Task: estimate the ωB97M-V//PBE0-D3(BJ) result for the gas-phase reaction Si(tBu)Cl3 → SiHCl3 + Me2C=CH2 (remark: not checked against measurements).
Answer: one-step enthalpy of the transition state relative to the reactants at 298 K 339.1 kJ mol⁻¹, single-step Gibbs free energy barrier at 298 K and 1 bar 338 kJ mol⁻¹, single-step Gibbs free energy barrier at 500 K and 1 bar 338 kJ mol⁻¹ and single-step Gibbs free energy barrier at 700 K and 1 bar 339 kJ mol⁻¹

Q: What does PBE0-D3(BJ) give for the gas-phase reaction Ta(NtBu)(NEtMe)3 → Ta(NtBu)(NHMe)(NEtMe)2 + C2H4 (remark: not checked against measurements)?
A: The one-step enthalpy of the transition state relative to the reactants at 298 K is 271.6 kJ mol⁻¹ and the Δ‡S (one step, 298 K, 1 bar) is 1 J/(mol K).

Task: estimate the ωB97M(2)//PBE0-D3(BJ) result for the gas-phase reaction GaH2(iBu) → GaH + isobutane (remark: not checked against measurements).
Answer: one-step enthalpy of the transition state relative to the reactants at 298 K 270.7 kJ mol⁻¹

Task: estimate the PBE0-D3(BJ) result for the gas-phase reaction W(NEt2)5 → W(NHEt)(NEt2)4 + C2H4 (remark: not checked against measurements).
Answer: one-step enthalpy of the transition state relative to the reactants at 298 K 263.1 kJ mol⁻¹ and Δ‡S (one step, 298 K, 1 bar) 5 J/(mol K)

Task: estimate the CCSD(T)//PBE0-D3(BJ) result for the gas-phase reaction Hf(iPr)(NMe2)3 → HfH(NMe2)3 + propene (remark: not checked against measurements).
Answer: one-step enthalpy of the transition state relative to the reactants at 298 K 137.6 kJ mol⁻¹

Task: estimate the ωB97M-V//ωB97X-D3(BJ) result for the gas-phase protolysis WF6 + H2O2 → W(OOH)F5 + HF (remark: this method missed its lab check on activation energies).
Answer: H(TS) − H(separated reactants) at 298 K on the singlet (S = 0) surface 75.5 kJ mol⁻¹

Task: estimate the CCSD(T)//ωB97X-D3(BJ) result for the vapor-phase abstraction reaction of SiH4 with oxygen atoms producing SiH3 and OH (remark: the same calculation in ωB97M-V missed its lab check on activation energies; a structure keeps a stray imaginary mode).
Answer: enthalpy of activation at 298 K (triplet pathway, from separated reactants) 17.2 kJ mol⁻¹

Task: estimate the r²SCAN-D4//PBE0-D3(BJ) result for the gas-phase reaction W(NtBu)2H(NMe2) → W(NtBu)2 + HNMe2 (remark: not checked against measurements; the saddle lies below the separated products).
Answer: one-step enthalpy of the transition state relative to the reactants at 298 K 219.8 kJ mol⁻¹